## Ni4TiGe3 in Im-3m
PET-OMat-S (machine-learned potential) results
lowest optical phonon at the zone centre (negative if imaginary): -52.33 cm⁻¹

## Cd6SeTe5 in R3
r2SCAN meta-GGA results
lowest optical phonon at the zone centre (negative if imaginary): 29.08 cm⁻¹